Computed values

tetragonal IrPtSi₄ (P4/mmm), under +1.5% shear between [100] and [001] by GGA-PBE → average nearest-neighbour interatomic distance 2.479 Å, smallest first-neighbour distance of silicon 2.471 Å, largest Si–ligand distance in the first coordination shell 2.936 Å
tetragonal BaCoCuO₅Y (P4mm), uniaxial strain ∥ [100]: +3%, transverse dimensions constant by GGA-PBEsol (remark: doubtful: a control may not isolate what it is meant to, or may not be quite as described) → average nearest-neighbour interatomic distance 2.065 Å, smallest first-neighbour distance of copper 1.928 Å, largest Cu–ligand distance in the first coordination shell 1.978 Å
rhombohedral ordered CdSe₀.₅Te₀.₅ (R3m), ε_biax = +2.4% in the (0001) plane, all other strains zero by GGA-PBE → average nearest-neighbour interatomic distance 2.767 Å, smallest first-neighbour distance of cadmium 2.705 Å, largest Cd–ligand distance in the first coordination shell 2.891 Å
rhombohedral FeNi₃ (R3̄m), uniaxial strain ∥ [0001]: -3.6%, transverse dimensions constant by GGA-PBEsol → average nearest-neighbour interatomic distance 2.406 Å, smallest first-neighbour distance of iron 2.406 Å, largest Fe–ligand distance in the first coordination shell 2.460 Å
orthorhombic Cr₂NbSi₆ (C222), ε_biax = +2% in the (001) plane, all other strains zero by GGA-PBE → average nearest-neighbour interatomic distance 2.498 Å, smallest first-neighbour distance of chromium 2.466 Å, largest Cr–ligand distance in the first coordination shell 2.734 Å
tetragonal HfO₄Sn (P4̄m2), in the unit cell of HfTiO₄ by GGA-PBEsol → average nearest-neighbour interatomic distance 2.011 Å, average of the 4 shortest interatomic distances from the Sn site 2.016 Å
Ba2TiSnO6 (P4/mmm), +3% biaxial strain in the (001) plane, other dimensions held by GGA-PBEsol → average nearest-neighbour interatomic distance 2.204 Å, smallest first-neighbour distance of titanium 1.944 Å, largest Ti–ligand distance in the first coordination shell 2.095 Å
Li2Mn3GaO8 (R-3m), +0.75% shear strain between [11-20] and [0001] by r²SCAN → average nearest-neighbour interatomic distance 1.922 Å, smallest first-neighbour distance of oxygen 1.912 Å, largest O–ligand distance in the first coordination shell 2.012 Å
Ru2Ir5Co5 (P3m1), +3% biaxial strain in the (10-10) plane, other dimensions held by GGA-PBEsol → average nearest-neighbour interatomic distance 2.584 Å, smallest first-neighbour distance of cobalt 2.504 Å, largest Co–ligand distance in the first coordination shell 2.737 Å
HfZrO4 (P21/m), +6.75% shear strain between [100] and [010] by GGA-PBE → average nearest-neighbour interatomic distance 2.056 Å, smallest first-neighbour distance of oxygen 2.038 Å, largest O–ligand distance in the first coordination shell 2.088 Å
tetragonal O₄TiW (I4̄m2), under +2.4% shear between [100] and [001] by GGA-PBE → average nearest-neighbour interatomic distance 1.968 Å, smallest first-neighbour distance of tungsten 1.967 Å, largest W–ligand distance in the first coordination shell 2.062 Å
Zr3Ta5C8 (R-3m), +1.6% uniaxial strain along [0001], other dimensions held by GGA-PBEsol → average nearest-neighbour interatomic distance 2.255 Å, smallest first-neighbour distance of tantalum 2.235 Å, largest Ta–ligand distance in the first coordination shell 2.249 Å
B6O (R-3m), +1.6% uniaxial strain along [1-100], other dimensions held by GGA-PBEsol → average nearest-neighbour interatomic distance 1.584 Å, smallest first-neighbour distance of oxygen 1.496 Å, largest O–ligand distance in the first coordination shell 1.505 Å
monoclinic InN₆Sc₅ (C2/m), ε_biax = +1% in the (001) plane, all other strains zero by GGA-PBE → average nearest-neighbour interatomic distance 2.256 Å, smallest first-neighbour distance of indium 2.343 Å, largest In–ligand distance in the first coordination shell 2.352 Å
WMoS6, sheet by GGA-PBEsol → average nearest-neighbour interatomic distance 2.243 Å, vertical distance between the top and bottom atoms 7.363 Å, a-axis length 4.472 Å, b 4.621 Å, mean first-shell distance ⟨R⟩ for the S site 2.323 Å
trigonal CGe₅Pb₃Si₃ (P3m1), in the unit cell of Sn₃Si₃CGe₅ by GGA-PBEsol → average nearest-neighbour interatomic distance 2.361 Å, mean first-shell distance ⟨R⟩ for the Pb site 2.501 Å
hafnium diselenide (HfSe₂), two-dimensional (2D) nanosheet, +0.8% in-plane biaxial strain by GGA-PBEsol → average nearest-neighbour interatomic distance 2.660 Å, vertical distance between the top and bottom atoms 3.113 Å, smallest first-neighbour distance of hafnium 2.660 Å, largest Hf–ligand distance in the first coordination shell 2.660 Å
monoclinic Al₄Ni₃ (C2/m), ε_biax = +2.4% in the (100) plane, all other strains zero by GGA-PBEsol → average nearest-neighbour interatomic distance 2.422 Å, smallest first-neighbour distance of nickel 2.407 Å, largest Ni–ligand distance in the first coordination shell 2.530 Å
B3 aluminum arsenide, under +3% shear between [001] and [110] by GGA-PBE → average nearest-neighbour interatomic distance 2.467 Å, smallest first-neighbour distance of aluminum 2.467 Å, largest Al–ligand distance in the first coordination shell 2.498 Å
CoPtPd2Si4 (Pm), +3% uniaxial strain along [010], other dimensions held by GGA-PBEsol → average nearest-neighbour interatomic distance 2.369 Å, smallest first-neighbour distance of silicon 2.324 Å, largest Si–ligand distance in the first coordination shell 2.687 Å
scheelite-type hafnium germanate, uniaxial strain ∥ [100]: -1.5%, transverse dimensions constant by GGA-PBE → average nearest-neighbour interatomic distance 1.842 Å, smallest first-neighbour distance of germanium 1.786 Å, largest Ge–ligand distance in the first coordination shell 1.788 Å
hexagonal CsMgCl3 (P63/mmc), -4.5% biaxial strain in the (0001) plane, other dimensions held by GGA-PBE → average nearest-neighbour interatomic distance 2.715 Å, smallest first-neighbour distance of chlorine 2.505 Å, largest Cl–ligand distance in the first coordination shell 2.505 Å
AsFeO3 (R3m), +2.25% shear strain between [1-100] and [0001] by GGA-PBE → average nearest-neighbour interatomic distance 1.866 Å, smallest first-neighbour distance of oxygen 1.848 Å, largest O–ligand distance in the first coordination shell 1.940 Å
In4AlP4As (Cm), on the lattice of In4AlP4Sb by GGA-PBE → average nearest-neighbour interatomic distance 2.547 Å, average of the 4 shortest interatomic distances from the As site 2.645 Å
trigonal MoS₂Se₂Ta (P3m1), in the unit cell of MoReS₂Se₂ by PBE+D3(BJ) → average nearest-neighbour interatomic distance 2.455 Å, average of the 6 shortest interatomic distances from the Ta site 2.496 Å
MnRu2Si (Fm-3m), on the lattice of MnCo2Si by GGA-PBEsol → average nearest-neighbour interatomic distance 2.407 Å, average of the 8 shortest interatomic distances from the Ru site 2.407 Å
hexagonal GePdTi (P6̄2m), in the unit cell of TiCoGe by GGA-PBEsol → average nearest-neighbour interatomic distance 2.407 Å, average of the 12 shortest interatomic distances from the Pd site 2.654 Å
cubic potassium (K) (Im3̄m) by GGA-PBE (remark: doubtful) → average nearest-neighbour interatomic distance 4.572 Å, a-axis length 5.280 Å, average of the 8 shortest interatomic distances from the K site 4.572 Å; vs lab value: a = 5.32 Å (bcc, 293 K)
ZrTaC (R3m), on the lattice of TiTaC by GGA-PBEsol → average nearest-neighbour interatomic distance 2.137 Å, average of the 3 shortest interatomic distances from the Zr site 2.202 Å
CdF2, sheet by GGA-PBE → average nearest-neighbour interatomic distance 2.277 Å, vertical distance between the top and bottom atoms 2.003 Å, a-axis length 3.542 Å, average of the 3 shortest interatomic distances from the F site 2.277 Å
WZ indium arsenide, ε_biax = +1% in the (112̄0) plane, all other strains zero by GGA-PBEsol → average nearest-neighbour interatomic distance 2.650 Å, smallest first-neighbour distance of arsenic 2.650 Å, largest As–ligand distance in the first coordination shell 2.665 Å
L12 Ni3Mn (Pm-3m), +1% biaxial strain in the (111) plane, other dimensions held by GGA-PBEsol → average nearest-neighbour interatomic distance 2.486 Å, smallest first-neighbour distance of nickel 2.486 Å, largest Ni–ligand distance in the first coordination shell 2.503 Å